With DFT-PBE, we obtain for a sheet of PbO a VBM depth below vacuum of 4.52 eV.
With DFT-PBE, we obtain for YbNi2SiGe (space group No. 107) (shear strain of +4.5% between the [100] and [001] directions) an elastic strain energy of 5.133 meV atom⁻¹ and a shear stress of 2.334 GPa.
Calculations on 2H-SnS2 (space group No. 164) ([1-100] axis strained uniaxially by -1.2%) with HSE06@PBE yield a theoretical minimum direct band gap of 2.705 eV. Measurements on unstrained SnS2 (CdI2 type, P-3m1) find a smallest direct gap of 2.88 eV (single crystal, forbidden direct transitions, optical absorption).
Calculations on TaNO (space group No. 12) (+3% (001) biaxial strain, out-of-plane dimension fixed) with DFT-PBEsol yield an elastic strain energy of 38.83 meV atom⁻¹ and an average in-plane stress (σxx + σyy)/2 (tensile > 0) of 14.62 GPa.